BaSrTi2O6 (P4mm), Fe substituting for Ti (6-fold site), 1 in 6
functional: r²SCAN+rVV10
cell spin magnetic moment: 4 μ_B
maximum local spin moment: 3.161 μ_B

ordered CuIn$_{0.5}$Al$_{0.5}$O$_{2}$ (R$\bar{3}$m), neutral V$_{Cu}$ center, 32-atom cell
functional: DFT-PBEsol
remark: doubtful
cell spin magnetic moment: 0.461 μ_B
maximum local spin moment: 0.111 μ_B

sodium vanadium oxide (Na$_{3}$VO$_{4}$) (I$\bar{4}$2m), Sn$_{V}$ center, under +2.4% of biaxial strain in the (001) plane, 1 in 4
functional: DFT-r2SCAN
cell spin magnetic moment: 1 μ_B
maximum local spin moment: 0.192 μ_B

antifluorite Li$_{2}$Se, Cl$_{Se}$ center, 1 in 16
functional: DFT-HSE06
remark: doubtful
cell spin magnetic moment: 0.000 μ_B
maximum local spin moment: 0.000 μ_B

beta-Y$_{2}$Si$_{2}$O$_{7}$, Al$_{Si}$ center, 25% Al
functional: DFT-PBEsol
cell spin magnetic moment: 1 μ_B
maximum local spin moment: 0.196 μ_B

ordered Ge$_{2.5}$Si$_{0.5}$N$_{4}$ (I$\bar{4}$), Bi$_{Ge}$ center (site 2 of 2), 20% Bi
functional: r²SCAN+rVV10
remark: doubtful: the moment doesn't fit the electron count, so bands are partly filled on this k-mesh
cell spin magnetic moment: 0.758 μ_B
maximum local spin moment: 0.125 μ_B

yttrium indium aluminum oxide (YIn$_{2}$AlO$_{6}$) (R3), Ce$_{Y}$ center, 14.3% Ce
functional: DFT-PBEsol
remark: doubtful: the moment doesn't fit the electron count, so bands are partly filled on this k-mesh
cell spin magnetic moment: 0.750 μ_B
maximum local spin moment: 0.683 μ_B

Sc4Y2O9 (R3), neutral Sc vacancy (5-fold site), 60-atom cell
functional: DFT-PBEsol
cell spin magnetic moment: 1 μ_B
maximum local spin moment: 0.344 μ_B

calcium manganese oxide (Ca$_{3}$MnO$_{4}$) (C2/m), Sc$_{Ca}$ center (site 1 of 2), under +0.5% of biaxial strain in the (010) plane ({110} on the underlying cubic axes), 16.7% Sc
functional: DFT-PBEsol
cell spin magnetic moment: 9 μ_B
maximum local spin moment: 4.236 μ_B

ordered Ge$_{0.5}$Si$_{2.5}$N$_{4}$ (I$\bar{4}$), C$_{N}$ center (next to 1 Ge and 2 Si), 1 in 16
functional: DFT-r2SCAN
cell spin magnetic moment: 1 μ_B
maximum local spin moment: 0.396 μ_B

scheelite-type YAsO4 (I41/a), Hf substituting for Y, 1 in 4
functional: mBJ
cell spin magnetic moment: 1 μ_B
maximum local spin moment: 0.332 μ_B

NaCrSSe (R3m), neutral V$_{Na}$ center, 28-atom cell
functional: DFT-PBE
cell spin magnetic moment: 20 μ_B
maximum local spin moment: 2.740 μ_B